DFT results

We ran transition-state theory on r2SCAN+rVV10 on the reaction Ge-O + NH3 → Ge-NH2 + H-O of one molecule with one Ge-O bond in a-GeO2 (at one 1.75 Å bond picked for a low transition state, with the attacked Ge bonded to 4 O, and the leaving O to 2 Ge at an angle of 160° to the bond) (remark: not checked against measurements; a learned potential made the glass; may be several orders of magnitude too high; rough, as the saddle's unstable mode wasn't resolved; the product is barely a minimum; no tunnelling or back reaction) and found that its log10 of the rate constant in s⁻¹ (once the molecule is beside the bond, 25 °C) is -2.0 and its log10 of the rate per bond in s⁻¹ (in equilibrium with the gas at 1 bar, 25 °C) is -2.0.

When inward diffusion of H at the ferromagnetic Ni(111) surface (the most weakly bound atom of an adsorbed layer of 14.7 H atoms/nm² (7 per cell), with the others left on the surface, from its most stable site up to 2.15 Å deep to that 2.15 to 4.3 Å deep, no tunneling) is calculated with rev-vdW-DF2 + harmonic transition-state theory (remark: not checked against measurements), the log10 of the rate constant in s⁻¹ (200 °C) is 6.7, the log10 of the rate constant in s⁻¹ (300 °C) is 7.8 and the log10 of the rate constant in s⁻¹ (400 °C) is 8.6.

When O diffusion toward the bulk at the Ru(10-11) surface (the most weakly bound atom of an adsorbed layer of 4.5 O atoms/nm² (3 per cell), with the others left on the surface, from its most stable site up to 2.15 Å deep to that 2.15 to 4.3 Å deep) is calculated with BEEF-vdW + harmonic transition-state theory on rescaled rev-vdW-DF2 geometries and vibrations (remark: not checked against measurements), the log10 of the rate constant in s⁻¹ (200 °C) is -13.7, the log10 of the rate constant in s⁻¹ (300 °C) is -9.0 and the log10 of the rate constant in s⁻¹ (400 °C) is -5.8.

When outward migration of C at the γ-TiAl(110) surface with Al termination (indices of the four-atom cell, 1.5 C atoms/nm², from its most stable site 2.15 to 5 Å deep to that up to 2.15 Å deep) is calculated with rev-vdW-DF2 + harmonic transition-state theory (remark: not checked against measurements; a whole plane shifted sideways, so it may depend on the slab's size), the log10 of the rate constant in s⁻¹ (200 °C) is -11.1, the log10 of the rate constant in s⁻¹ (300 °C) is -6.9 and the log10 of the rate constant in s⁻¹ (400 °C) is -3.9.

When the reaction Si-O + H2 → Si-H + H-O of one molecule with one Si-O bond in a-Hf2Si2O5N2 (at one 1.66 Å bond picked as typical, with the attacked Si bonded to 2 O and 2 N, and the leaving O to 1 Si and 2 Hf at angles of 92° and 97° to the bond) is calculated with transition-state theory on r2SCAN+rVV10 (remark: not checked against measurements; a learned potential made the glass; other bonds change too; the search is unsure in glasses with a metal; the highest of 2 saddles; no tunnelling or back reaction), the log10 of the rate constant in s⁻¹ (once the molecule is beside the bond, 400 °C) is -3.5, the log10 of the rate per bond in s⁻¹ (in equilibrium with the gas at 1 bar, 400 °C) is -17.2, the log10 of the rate constant in s⁻¹ (once the molecule is beside the bond, 900 °C) is 3.1 and the log10 of the rate per bond in s⁻¹ (in equilibrium with the gas at 1 bar, 900 °C) is -7.2.

We ran BEEF-vdW + harmonic transition-state theory on rescaled rev-vdW-DF2 geometries and vibrations on inward diffusion of H at the Si-terminated ZrSi2(021) surface (axes c < a < b, the most weakly bound atom of an adsorbed layer of 9.8 H atoms/nm² (6 per cell), with the others left on the surface, from its most stable site on the surface to that up to 2.58 Å deep, no tunneling) (remark: not checked against measurements) and found that its log10 of the rate constant in s⁻¹ (200 °C) is 0.0, its log10 of the rate constant in s⁻¹ (300 °C) is 2.3 and its log10 of the rate constant in s⁻¹ (400 °C) is 3.9.

We ran transition-state theory on r2SCAN+rVV10 on the reaction Te-O + H2O → Te-OH + H-O of one molecule with one Te-O bond in a-TeO2 (at one 2.13 Å bond picked as typical, with the attacked Te bonded to 4 O, and the leaving O to 2 Te at an angle of 132° to the bond) (remark: not checked against measurements; a learned potential made the glass; other bonds change too; may be several orders of magnitude too high; no tunnelling or back reaction) and found that its log10 of the rate constant in s⁻¹ (once the molecule is beside the bond, 25 °C) is -7.1 and its log10 of the rate per bond in s⁻¹ (in equilibrium with the gas at 1 bar, 25 °C) is -12.7.

We ran transition-state theory on r2SCAN+rVV10 on the reaction Hf-O + H2 → Hf-H + H-O of one molecule with one Hf-O bond in a-HfAl2O5 (at one 2.11 Å bond picked as typical, with the attacked Hf bonded to 8 O, and the leaving O to 2 Al and 1 Hf at angles of 106° and 113° to the bond) (remark: not checked against measurements; a learned potential made the glass; other bonds change too; may be several orders of magnitude too high; the search is unsure in glasses with a metal; the attacked bond doesn't fully break; no tunnelling or back reaction) and found that its log10 of the rate constant in s⁻¹ (once the molecule is beside the bond, 25 °C) is -2.9 and its log10 of the rate per bond in s⁻¹ (in equilibrium with the gas at 1 bar, 25 °C) is -36.4.

When the reaction Sn-O + NH3 → Sn-NH2 + H-O of one molecule with one Sn-O bond in amorphous ZnSnO3 (at one 1.96 Å bond picked for a low transition state, with the attacked Sn bonded to 5 O, and the leaving O to 1 Sn and 2 Zn at angles of 110° and 112° to the bond) is calculated with transition-state theory on r2SCAN+rVV10 (remark: not checked against measurements; a learned potential made the glass; other bonds change too; the search is unsure in glasses with a metal; rough, as the saddle's unstable mode wasn't resolved; the attacked bond doesn't fully break; a higher saddle may lie on the way; no tunnelling or back reaction), the log10 of the rate constant in s⁻¹ (once the molecule is beside the bond, 400 °C) is 9.5 and the log10 of the rate constant in s⁻¹ (once the molecule is beside the bond, 900 °C) is 11.0.

We ran rev-vdW-DF2 + harmonic transition-state theory on outward transport of oxygen atoms at the PtSi (011) facet terminated by silicon (axes b < a < c, 1.3 O atoms/nm², from its most stable site 2.37 to 4.73 Å deep to that up to 2.37 Å deep) (remark: not checked against measurements) and found that its log10 of the rate constant in s⁻¹ (200 °C) is 6.0, its log10 of the rate constant in s⁻¹ (300 °C) is 7.2 and its log10 of the rate constant in s⁻¹ (400 °C) is 8.1.

We ran transition-state theory on r2SCAN+rVV10 on the reaction Si-H + HBr → Si-Br + H2 of one molecule with one Si-H bond in hydrogenated amorphous silicon carbon nitride (SiCN:H) with 21 at.% H (model composition Si46N32C26H28) (at one 1.49 Å bond picked for a low transition state, with the attacked Si bonded to H at 1.49, N at 1.81, C at 1.94 and C at 2.13 Å, and the leaving H to 1 Si) (remark: not checked against measurements; the glass is a bond-switching model; this glass's gap and easiest reactions may be those of defects; may be several orders of magnitude too high; the highest of 2 saddles; no tunnelling or back reaction) and found that its log10 of the rate constant in s⁻¹ (once the molecule is beside the bond, 25 °C) is 3.6 and its log10 of the rate per bond in s⁻¹ (in equilibrium with the gas at 1 bar, 25 °C) is 3.6.

We ran r2SCAN+rVV10 + harmonic transition-state theory on rescaled rev-vdW-DF2 geometries and vibrations on N diffusion toward the bulk at the Mo(111) surface (the most weakly bound atom of an adsorbed layer of 5.8 N atoms/nm² (3 per cell), with the others left on the surface, from its most stable site on the surface to that up to 2.15 Å deep) (remark: not checked against measurements) and found that its log10 of the rate constant in s⁻¹ (200 °C) is -17.0, its log10 of the rate constant in s⁻¹ (300 °C) is -11.8 and its log10 of the rate constant in s⁻¹ (400 °C) is -8.2.

When in-diffusion of H at Mo/Si-terminated tetragonal MoSi2(110) (the most weakly bound atom of an adsorbed layer of 9.3 H atoms/nm² (5 per cell), with the others left on the surface, from its most stable site on the surface to that up to 2.15 Å deep, no tunneling) is calculated with r2SCAN+rVV10 + harmonic transition-state theory on rescaled rev-vdW-DF2 geometries and vibrations (remark: not checked against measurements; metastable, as a structure with two adatoms bonded lies lower), the log10 of the rate constant in s⁻¹ (200 °C) is -1.8, the log10 of the rate constant in s⁻¹ (300 °C) is 0.8 and the log10 of the rate constant in s⁻¹ (400 °C) is 2.6.

We ran BEEF-vdW + harmonic transition-state theory on rescaled rev-vdW-DF2 geometries and vibrations on F diffusion into the Si-terminated NiSi2(111) surface (the most weakly bound atom of an adsorbed layer of 5.9 F atoms/nm² (3 per cell), with the others left on the surface, from its most stable site up to 2.58 Å deep to that 2.58 to 5.16 Å deep) (remark: not checked against measurements; a whole plane shifted sideways, so it may depend on the slab's size) and found that its log10 of the rate constant in s⁻¹ (200 °C) is 2.8, its log10 of the rate constant in s⁻¹ (300 °C) is 4.5 and its log10 of the rate constant in s⁻¹ (400 °C) is 5.7.

We ran RPBE + harmonic transition-state theory on rescaled rev-vdW-DF2 geometries and vibrations on N penetration into CoSi(100) (Co/Si termination) (1.3 N atoms/nm², from its most stable site on the surface to that up to 2.15 Å deep) (remark: not checked against measurements) and found that its log10 of the rate constant in s⁻¹ (200 °C) is -10.8, its log10 of the rate constant in s⁻¹ (300 °C) is -6.7 and its log10 of the rate constant in s⁻¹ (400 °C) is -3.8.

When outward migration of oxygen at the Si/Ti-terminated (210) surface of TiSi (axes b < c < a, the most weakly bound atom of an adsorbed layer of 10.3 O atoms/nm² (10 per cell), with the others left on the surface, from its most stable site 2.15 to 4.3 Å deep to that up to 2.15 Å deep) is calculated with RPBE + harmonic transition-state theory on rescaled rev-vdW-DF2 geometries and vibrations (remark: not checked against measurements), the log10 of the rate constant in s⁻¹ (200 °C) is 5.8, the log10 of the rate constant in s⁻¹ (300 °C) is 7.0 and the log10 of the rate constant in s⁻¹ (400 °C) is 7.9.